Crystal	System	Theory	Remark	Result
gaseous Te(CF3)Cl	name: chloro(trifluoromethyl)tellurium	B2GP-PLYP-D3(BJ)//ωB97X-D3(BJ)	not checked against measurements	VIE 9.20 eV; AIE 9.05 eV; EA_v 0.92 eV; EA_ad 2.05 eV; anion vertical detachment energy 3.59 eV
Si-substituted HfO2 (monoclinic, P21/c) with a Si cation fraction of 6.25%	clamped to the polar phase's (001) plane at +3% biaxial strain, in its own lowest orientation, one quasi-random Hf30Si2O64 cell	HSE06 on r²SCAN+rVV10 geometries	not checked against measurements	calculated electronic band gap (counting any defect levels) 5.79 eV